First-principles data

Task: estimate the transition-state theory with Eckart tunneling on ωB97M-V//ωB97X-D3(BJ) result for the protonolysis reaction SiBr(OH)3(g) + H2O(g) → Si(OH)4(g) + HBr(g) (remark: this method missed its lab check on rates).
Answer: log10 k at 100 °C (high-pressure limit, k in cm³ molecule⁻¹ s⁻¹) -21.0, log10 k at 200 °C (high-pressure limit, k in cm³ molecule⁻¹ s⁻¹) -19.6, log10 k at 300 °C (high-pressure limit, k in cm³ molecule⁻¹ s⁻¹) -18.6 and log10 k at 400 °C (high-pressure limit, k in cm³ molecule⁻¹ s⁻¹) -17.9

Q: What does transition-state theory with Eckart tunneling on ωB97M-V//ωB97X-D3(BJ) give for the protonolysis reaction SiH2IN(CH3)2(g) + HI(g) → SiHI2N(CH3)2(g) + H2(g) (remark: this method missed its lab check on rates)?
A: The log10 k at 100 °C (high-pressure limit, k in cm³ molecule⁻¹ s⁻¹) is -32.2, the log10 k at 200 °C (high-pressure limit, k in cm³ molecule⁻¹ s⁻¹) is -28.1, the log10 k at 300 °C (high-pressure limit, k in cm³ molecule⁻¹ s⁻¹) is -25.4 and the log10 k at 400 °C (high-pressure limit, k in cm³ molecule⁻¹ s⁻¹) is -23.5.

Task: estimate the transition-state theory with Eckart tunneling on PBE0-D3(BJ)//ωB97X-D3(BJ) result for the gas-phase silylation Co(Me-amd)2 + Si2H6 → Co(Me-amd)(SiH3) + SiH3N(C(CH3)(NCH3))(CH3) (Me-amd: N,N'-dimethylacetamidinate) (remark: not checked against measurements).
Answer: log10 k at 100 °C (high-pressure limit, k in cm³ molecule⁻¹ s⁻¹) -18.5, log10 k at 200 °C (high-pressure limit, k in cm³ molecule⁻¹ s⁻¹) -17.9, log10 k at 300 °C (high-pressure limit, k in cm³ molecule⁻¹ s⁻¹) -17.5 and log10 k at 400 °C (high-pressure limit, k in cm³ molecule⁻¹ s⁻¹) -17.2

Q: What does transition-state theory with Eckart tunneling on PW6B95-D3(BJ)//ωB97X-D3(BJ) give for the gas-phase reaction Hf(CH3)2Cp2 + Si(NH2)4 → Hf(CH3)2(NH2)Cp + Si(NH2)3(cyclo[CHCHCHCHCH]) (second reactant: a molecular model of an amino group; surface modeled: silicon nitride) (remark: not checked against measurements; another of the model's groups binds in the highest saddle, which may lie too low; a lower saddle may exist)?
A: The log10 k at 100 °C (high-pressure limit, k in cm³ molecule⁻¹ s⁻¹) is -35.0, the log10 k at 200 °C (high-pressure limit, k in cm³ molecule⁻¹ s⁻¹) is -31.0, the log10 k at 300 °C (high-pressure limit, k in cm³ molecule⁻¹ s⁻¹) is -28.5 and the log10 k at 400 °C (high-pressure limit, k in cm³ molecule⁻¹ s⁻¹) is -26.7.

Task: estimate the transition-state theory with Eckart tunneling on PW6B95-D3(BJ)//ωB97X-D3(BJ) result for the gas-phase ligand exchange TiHI3 + SiH4 → TiH2I2 + SiH3I (remark: not checked against measurements).
Answer: log10 k at 100 °C (high-pressure limit, k in cm³ molecule⁻¹ s⁻¹) -24.9, log10 k at 200 °C (high-pressure limit, k in cm³ molecule⁻¹ s⁻¹) -21.4, log10 k at 300 °C (high-pressure limit, k in cm³ molecule⁻¹ s⁻¹) -19.7 and log10 k at 400 °C (high-pressure limit, k in cm³ molecule⁻¹ s⁻¹) -18.7

Q: What does transition-state theory with Eckart tunneling on r2SCAN-D4//ωB97X-D3(BJ) give for the gas-phase ligand exchange NiCp(NO) + Al(CH3)3 → Ni(CH3)(NO) + Al(CH3)2Cp (remark: not checked against measurements; in ωB97M-V at 300 °C it's limited by the products' separation, so only an upper bound; spin-contaminated; overstated, as the saddle lies below the reactants)?
A: The log10 k at 100 °C (high-pressure limit, k in cm³ molecule⁻¹ s⁻¹) is -31.8, the log10 k at 200 °C (high-pressure limit, k in cm³ molecule⁻¹ s⁻¹) is -26.7, the log10 k at 300 °C (high-pressure limit, k in cm³ molecule⁻¹ s⁻¹) is -23.4 and the log10 k at 400 °C (high-pressure limit, k in cm³ molecule⁻¹ s⁻¹) is -21.0.

Task: estimate the transition-state theory with Eckart tunneling on PBE0-D3(BJ)//ωB97X-D3(BJ) result for the protonolysis reaction Nb(OH)2Cl3(g) + H2O(g) → Nb(OH)3Cl2(g) + HCl(g) (remark: the same calculation in ωB97M-V missed its lab check on rates).
Answer: log10 k at 100 °C (high-pressure limit, k in cm³ molecule⁻¹ s⁻¹) -14.4, log10 k at 200 °C (high-pressure limit, k in cm³ molecule⁻¹ s⁻¹) -14.1, log10 k at 300 °C (high-pressure limit, k in cm³ molecule⁻¹ s⁻¹) -13.9 and log10 k at 400 °C (high-pressure limit, k in cm³ molecule⁻¹ s⁻¹) -13.7

Q: What does transition-state theory with Eckart tunneling on PBE0-D3(BJ)//ωB97X-D3(BJ) give for the gas-phase reaction Hf(MeCp)2(CH3)2 + cyclo[NHSiH2NHSiH2] → Hf(NHSiH2NHSiH2(cyclo[C(CH3)CHCHCHCH]))(MeCp)(CH3)2 (second reactant: a molecular model of a silazane ring of two Si; surface modeled: silicon nitride) (remark: not checked against measurements; a structure keeps a stray imaginary mode; a lower saddle may exist)?
A: The log10 k at 100 °C (high-pressure limit, k in cm³ molecule⁻¹ s⁻¹) is -33.5, the log10 k at 200 °C (high-pressure limit, k in cm³ molecule⁻¹ s⁻¹) is -29.9, the log10 k at 300 °C (high-pressure limit, k in cm³ molecule⁻¹ s⁻¹) is -27.5 and the log10 k at 400 °C (high-pressure limit, k in cm³ molecule⁻¹ s⁻¹) is -25.8.

Task: estimate the transition-state theory with Eckart tunneling on PBE0-D3(BJ)//ωB97X-D3(BJ) result for the protonolysis reaction Ta(CH3O)2Cl3(g) + CH3OH(g) → Ta(CH3O)3Cl2(g) + HCl(g) (remark: the same calculation in ωB97M-V missed its lab check on rates; overstated, as the saddle lies below the reactants).
Answer: log10 k at 100 °C (high-pressure limit, k in cm³ molecule⁻¹ s⁻¹) -14.0, log10 k at 200 °C (high-pressure limit, k in cm³ molecule⁻¹ s⁻¹) -14.0, log10 k at 300 °C (high-pressure limit, k in cm³ molecule⁻¹ s⁻¹) -14.0 and log10 k at 400 °C (high-pressure limit, k in cm³ molecule⁻¹ s⁻¹) -14.0

Task: estimate the transition-state theory with Eckart tunneling on PW6B95-D3(BJ)//ωB97X-D3(BJ) result for the gas-phase oxidative addition TaHCp2 + CH3OH → TaH2(CH3O)Cp2 (remark: the same calculation in ωB97M-V missed its lab check on rates; needs a change of spin, so may be far slower; may be far slower at low pressure; a path in another spin may be far faster; strong spin-orbit coupling is left out).
Answer: log10(k∞/cm³ molecule⁻¹ s⁻¹) at 100 °C on the singlet surface -14.5, log10(k∞/cm³ molecule⁻¹ s⁻¹) at 200 °C on the singlet surface -14.7, log10(k∞/cm³ molecule⁻¹ s⁻¹) at 300 °C on the singlet surface -14.7 and log10(k∞/cm³ molecule⁻¹ s⁻¹) at 400 °C on the singlet surface -14.7

Q: What does transition-state theory with Eckart tunneling on r2SCAN-D4//ωB97X-D3(BJ) give for the gas-phase protolysis TiBr4 + CH3C(O)OH → Ti(CH3C(O)O)Br3 + HBr (remark: the same calculation in ωB97M-V missed its lab check on rates)?
A: The log10 k at 100 °C (high-pressure limit, k in cm³ molecule⁻¹ s⁻¹) is -15.5, the log10 k at 200 °C (high-pressure limit, k in cm³ molecule⁻¹ s⁻¹) is -15.2, the log10 k at 300 °C (high-pressure limit, k in cm³ molecule⁻¹ s⁻¹) is -14.9 and the log10 k at 400 °C (high-pressure limit, k in cm³ molecule⁻¹ s⁻¹) is -14.7.

Q: What does transition-state theory with Eckart tunneling on PBE0-D3(BJ)//ωB97X-D3(BJ) give for the ligand redistribution MoO2Cl2(g) + BBr3(g) → MoO2BrCl(g) + BBr2Cl(g) (remark: not checked against measurements)?
A: The log10 k at 100 °C (high-pressure limit, k in cm³ molecule⁻¹ s⁻¹) is -19.5, the log10 k at 200 °C (high-pressure limit, k in cm³ molecule⁻¹ s⁻¹) is -18.6, the log10 k at 300 °C (high-pressure limit, k in cm³ molecule⁻¹ s⁻¹) is -18.0 and the log10 k at 400 °C (high-pressure limit, k in cm³ molecule⁻¹ s⁻¹) is -17.6.

Task: estimate the transition-state theory with Eckart tunneling on PBE0-D3(BJ)//ωB97X-D3(BJ) result for the protonolysis reaction AlH(CH3)2(g) + H2O2(g) → AlH(CH3)(OOH)(g) + CH4(g) (remark: the same calculation in ωB97M-V missed its lab check on rates; overstated, as the saddle lies below the reactants).
Answer: log10 k at 100 °C (high-pressure limit, k in cm³ molecule⁻¹ s⁻¹) -12.8, log10 k at 200 °C (high-pressure limit, k in cm³ molecule⁻¹ s⁻¹) -13.0, log10 k at 300 °C (high-pressure limit, k in cm³ molecule⁻¹ s⁻¹) -13.2 and log10 k at 400 °C (high-pressure limit, k in cm³ molecule⁻¹ s⁻¹) -13.2

Q: What does transition-state theory with Eckart tunneling on ωB97M-V//ωB97X-D3(BJ) give for the gas-phase protolysis Pt(CH2CHCH2)2 + HI → Pt(CH2CHCH2)I + CH3CHCH2 (remark: this method missed its lab check on rates)?
A: The log10 k at 100 °C (high-pressure limit, k in cm³ molecule⁻¹ s⁻¹) is -18.0, the log10 k at 200 °C (high-pressure limit, k in cm³ molecule⁻¹ s⁻¹) is -17.0, the log10 k at 300 °C (high-pressure limit, k in cm³ molecule⁻¹ s⁻¹) is -16.3 and the log10 k at 400 °C (high-pressure limit, k in cm³ molecule⁻¹ s⁻¹) is -15.8.

Task: estimate the transition-state theory with Eckart tunneling on CCSD(T)//ωB97X-D3(BJ) (ωB97X-V for some structures) result for the ligand redistribution RuHF4(g) + BH3(g) → RuH2F3(g) + BH2F(g) (remark: not checked against measurements; in ωB97M-V at 300 °C it's limited by collisions, so only an upper bound; a lower saddle may exist; needs a change of spin, so may be far slower; overstated, as the saddle lies below the reactants; a path in another spin may be far faster; its basis overbinds saddles with such heavy atoms, so the barrier is probably too low).
Answer: log10 k_inf (quartet channel, T = 100 °C, k_inf in cm3 molecule-1 s-1) -9.2, log10 k_inf (quartet channel, T = 200 °C, k_inf in cm3 molecule-1 s-1) -9.3, log10 k_inf (quartet channel, T = 300 °C, k_inf in cm3 molecule-1 s-1) -9.5 and log10 k_inf (quartet channel, T = 400 °C, k_inf in cm3 molecule-1 s-1) -9.8

Q: What does transition-state theory with Eckart tunneling on PW6B95-D3(BJ)//ωB97X-D3(BJ) give for the gas-phase protolysis WO(CH3O)Cl3 + CH3OH → WO(CH3O)2Cl2 + HCl (remark: the same calculation in ωB97M-V missed its lab check on rates; overstated, as the saddle lies below the reactants)?
A: The log10 k at 100 °C (high-pressure limit, k in cm³ molecule⁻¹ s⁻¹) is -14.3, the log10 k at 200 °C (high-pressure limit, k in cm³ molecule⁻¹ s⁻¹) is -14.4, the log10 k at 300 °C (high-pressure limit, k in cm³ molecule⁻¹ s⁻¹) is -14.4 and the log10 k at 400 °C (high-pressure limit, k in cm³ molecule⁻¹ s⁻¹) is -14.3.